DFT results

r²SCAN+rVV10 run on hydrogenated amorphous silicon, with 10% H (modelled as H12Si108), reaction Si-H + HCl → Si-Cl + H2 of one molecule with one Si-H bond, mean over 3 typical bonds (remark: barely checked against measurements; a learned potential made the glass; probably about 0.2 eV too low, to judge by coupled cluster on molecules) finished: activation energy Ea from the lowest-energy pre-reaction state at the bond = 0.26 eV
transition-state theory with Eckart tunneling on ωB97M-V//ωB97X-D3(BJ) run on gas-phase abstraction by NH2 from Cu(N,N'-dimethylacetamidinate), giving Cu(CH3NC(CH3)NCH2) + NH3, Me-amd: N,N'-dimethylacetamidinate (remark: not checked against measurements; in ωB97M-V at 300 °C it's limited by collisions, so only an upper bound; overstated, as the saddle lies below the reactants; the pair may be trapped as a complex) finished: base-10 logarithm of the limiting high-pressure rate constant k∞ in cm³ molecule⁻¹ s⁻¹ at 100 °C = -9.2, base-10 logarithm of the limiting high-pressure rate constant k∞ in cm³ molecule⁻¹ s⁻¹ at 200 °C = -9.2, base-10 logarithm of the limiting high-pressure rate constant k∞ in cm³ molecule⁻¹ s⁻¹ at 300 °C = -9.1, base-10 logarithm of the limiting high-pressure rate constant k∞ in cm³ molecule⁻¹ s⁻¹ at 400 °C = -9.1
PBEsol on HSE06 geometries run on monoclinic Ga2O3, Mn substituting for Ga, -1 charge state, spin-5/2, at the Ga site with 6 O neighbors at an average distance of 2.00 Å, near-Cs symmetry finished: sum of Ga atomic spin populations = 0.08 electrons, sum of Mn atomic spin populations = 4.47 electrons, sum of O atomic spin populations = 0.46 electrons
LAK on r²SCAN geometries run on amorphous-phase InGaZnO4, Ga atom (bonded to 5 O; to 4 O without the defect; 3.48 Å from the defect) at interstitial H (charge -1; as H on metal; nearest metals Zn at 1.6 Å, In at 1.9 Å, Zn at 2.5 Å, Ga at 3.5 Å and Ga at 3.5 Å) (remark: such values missed their lab check; a learned potential made the glass; usually not the lowest form at this charge) finished: ⁷¹Ga NMR quadrupolar coupling parameter C_Q = -12.6 MHz
DD-PBE0 on HSE06 geometries run on sapphire (Al2O3), Ca substituting for Al adjacent to F substituting for O, charge +2, spin 1, about C1 symmetry, nucleus: O with 4 Al at 1.88 to 2.15 Å and 1 O at 2.13 Å, with the most spin finished: Fermi contact hyperfine coupling a_iso of ¹⁷O = -32.3 MHz, anisotropic part b of the ¹⁷O hyperfine interaction (A∥ = a_iso + 2b) = -41.2 MHz, nuclear quadrupole coupling constant of ¹⁷O = -8.75 MHz, Voronoi spin population of the atom = 0.499 electrons
r²SCAN run on ZrN (space group Fm-3m), in biaxial tension in (111), equal strains in the plane, free along its normal (remark: past the first instability in r2SCAN) finished: bond distance r_Zr–N (bond with the largest elongation, ε_biaxial = 20%) = 2.408 angstrom
HSE06 run on zinc-blende GaAs (space group F-43m), Os on Ga's site, in its lowest form at each charge finished: elastic dipole P at charge +1, Fermi level at the valence band maximum, with Pij = P δij (positive for expansion of the host) = -0.8 eV
TASK on r²SCAN geometries run on Zn2SnO4 (P4122), with 12.5% of Zn replaced by Hf (3.1 × 10^21 cm^-3), neutral dopant in a periodic supercell, site coordinated by 6 O, undoped r2SCAN lattice parameters, site symmetry 1, without SOC (remark: not checked against measurements; another form is close in energy, and other methods may prefer it) finished: CB velocity ratio (doped/undoped, corrected for zone folding, at the EF expected for 1 e⁻ per dopant) = 0.91, conduction-band spectral weight after unfolding, at the energy one electron per impurity atom would reach = 62 %, Hf character of the conduction band at the Fermi level corresponding to one electron per dopant = 5.3 %, contribution of the replaced host atom to the conduction band before doping, at the Fermi level for one electron per dopant = 1.6 %
HSE06 (relaxed in HSE06) run on amorphous indium zinc oxide (5:1 In:Zn) with one O replaced by F, average over sites (remark: a learned potential made the glass; not checked against measurements; a lower hop is often missed; one hop doesn't show how mobile it is; the sites that gave a value needn't be typical) finished: lowest energy barrier for one F jump between sites at charge state +1 = 1.54 eV
TASK on r²SCAN geometries run on α-Ga2O3 (R-3c) with Si on 6.25% of the Ga sites (2.6×10²¹ cm⁻³), periodic array of neutral dopants, at the undoped r2SCAN lattice, no spin-orbit coupling (remark: the same calculation in HSE06 missed its lab check) finished: m_opt,∥c (undoped host, RBA, matched electron concentration) = 0.567 m0, conductivity effective mass perpendicular to c (pristine host, rigid-band model, same electron density) = 0.526 m0
LAK on r²SCAN geometries run on a-In-Ga-O (cation ratio In:Ga = 1:5), O atom (bonded to 3 Ga; 3.05 Å from the defect) at an O vacancy holding one H (charge +1; as H on metal; the missing O was bonded to 4 Ga; nearest metals Ga at 1.9 Å, Ga at 2.2 Å, Ga at 2.3 Å, Ga at 2.5 Å and Ga at 3.3 Å) (remark: such values missed their lab check; a learned potential made the glass; the sign means little, as η is near 1) finished: ¹⁷O quadrupolar coupling constant C_Q = -4.79 MHz
HSE06 on r²SCAN geometries run on MgZnO2 (Pmc21) with Cl on 6.25% of the O sites (2.6×10²¹ cm⁻³), ordered alloy, periodic array of neutral dopants, site beside 2 Mg and 2 Zn, at the undoped r2SCAN lattice, site symmetry m, no spin-orbit coupling (remark: not checked against measurements; another form is close in energy, and other methods may prefer it) finished: dopant-induced VB edge shift (host-core reference) = -0.130 eV, spectral weight retained by the valence band edge = 90 %, fraction of the valence band edge state on chlorine = 1.5 %, change in CBM energy due to doping, with the host atom cores as reference = -0.215 eV, conduction-band-edge spectral weight after doping = 97 %, projection of the CBM state onto Cl = 3.2 %